Formula  Symmetry  Case  Theory  Computed bandgap energy [eV]
TiWRuAl2  I4mm  +2% uniaxial strain along [100]  r²SCAN  0.00
PdAu3Ag  P3m1, #156  lattice parameters set to PdAu3In values  optB88-vdW  0.00